- ordered Sn0.25Si0.75 in #160, -1.6% isotropic strain within the (0001) plane: PBEsol on HSE06 bands + SOC (remark: doubtful: the k-mesh, or the interpolation on it, may be too coarse) direction-averaged hole drift mobility at room temperature 3115 cm² V⁻¹ s⁻¹, mean μp within the strained plane at room temperature 4262 cm² V⁻¹ s⁻¹, mobility of holes along the normal to the strained plane at room temperature 819.6 cm² V⁻¹ s⁻¹
- tetragonal perovskite PbTiO3, uniaxial strain ε = +1.5% along [110]: PBEsol on HSE06 bands + SOC direction-averaged hole drift mobility at room temperature 68.05 cm² V⁻¹ s⁻¹, 300 K mobility of holes in the loading direction 83.90 cm² V⁻¹ s⁻¹, mean transverse hole mobility μh (⊥ loading axis, T = 300 K) 60.12 cm² V⁻¹ s⁻¹